With DD-RSH-CAM, we obtain for Nb on Zr's site in Lu4Zr3O12 in P1 (site 1a at 0.39 0.69 0.86) an E(+1/0) - E_VBM of 4.56 eV, an E_CBM - E(+1/0) of 2.67 eV, an E(0/−1) - E_VBM of 5.68 eV, an E_CBM - E(0/−1) of 1.55 eV, an E(−1/−3) - E_VBM of 6.33 eV and an E_CBM - E(−1/−3) of 0.91 eV. Calculations on Vac_S in Ag₂BiSbS₄ in Imma, #74 (site 8h at 0 0.0 0.75) with HSE06 (remark: further charges may be stable; By its imaginary polar vibration the perfect crystal would distort at 0 K, and these numbers are for the undistorted form) yield an E(+2/0) - E_VBM of 0.48 eV and an E_CBM - E(+2/0) of 0.53 eV. Calculations on C_N in LiBa₂ReN₄ in P2₁/m, #11 (site 2e at 0.38 0.25 0.63) with r2SCAN with HSE06 band edges yield a no. of unpaired e⁻ (charge +3) of 0.00, a no. of unpaired e⁻ (charge +1) of 0.00, a no. of unpaired e⁻ (charge 0) of 1 and a no. of unpaired e⁻ (charge -1) of 0.00. With r2SCAN, we obtain for a dilute Ir solute in ZrRhSn in P-62c (remark: it replaces Rh) a solution energy E_sol at solute saturation of -0.11 eV and a solute misfit volume of 0.4 Å³ per solute atom. Calculations on the (111̄) face of NiSb₂F₁₂ in P1̄, #2 (terminated by 2 F, with 4 F beneath, from the bulk band edges) with r2SCAN+U+rVV10 yield an electron affinity (EA) of 5.6 eV. Calculations on the Ca–Ga exchange defect in CaGa₄O₇ in C2/c, #15 (charge: 0) with r2SCAN yield a close anti-site pair energy of 2.67 eV. Calculations on Oᵢ in Sn(SeO₃)₂ in P2₁/c, #14 with r2SCAN with HSE06 band edges yield an E(+2/0) - E_VBM of 0.27 eV, an E_CBM - E(+2/0) of 4.68 eV, an E(0/−2) - E_VBM of 3.41 eV and an E_CBM - E(0/−2) of 1.54 eV. Calculations on Li_Mg in Ca₂Mg₂GeSi in P4mm, #99 with r2SCAN with HSE06 band edges yield an E(0/−1) - E_VBM of 0.01 eV and an E_CBM - E(0/−1) of 0.48 eV. Calculations on a small hole polaron in As₂Se₃ in P1̄, #2 with r2SCAN+rVV10 (remark: no self-trapped carrier was found) yield a self-trapping energy of 0.00 eV. Calculations on the (001) face of BaZn₂Si₂O₇ in Cmcm, #63 (terminated by a half layer of Zn, with 2 O beneath) with r2SCAN yield a computed electronic band gap of the surface of 3.91 eV. Calculations on Mg_La in La₂MgNiO₆ in R3̄, #148 (in the growth that favours it most) with r2SCAN with HSE06 band edges yield a formation energy (EF = Eg/2) of 2.67 eV. Calculations on NaV3(PO4)3 in Ima2 with r2SCAN yield an E above hull of 0.0 meV atom⁻¹, a cohesive energy (E_coh) of 5.67 eV per atom and a ρ of 3.42 g/cc. Calculations on the (Ag_Cd + P_Te) complex in zinc-blende CdTe with HSE06 (remark: a lower state of Ag_Cd–P_Te(+1) may be missing) yield a metastable E(+2/+1) - E_VBM of 0.25 eV and a metastable E_CBM - E(+2/+1) of 1.26 eV. Calculations on the (0001) face of Zr₅GeSb₃ in P6₃/mcm, #193 (Zr₃Sb₃-terminated, with Zr₂Ge beneath) with r2SCAN yield a workfunction of 3.8 eV. Calculations on Li on Hg's site in HgInAsSe in R3m (in the growth that favours it most) with r2SCAN+rVV10 with HSE06 band edges yield a formation energy (EF = Eg/2) of 1.06 eV. Calculations on the (010) face of Mn₂CoSn₃ in Cmmm, #65 (CoSn-terminated, with Sn beneath) with r2SCAN yield a workfunction of 4.4 eV.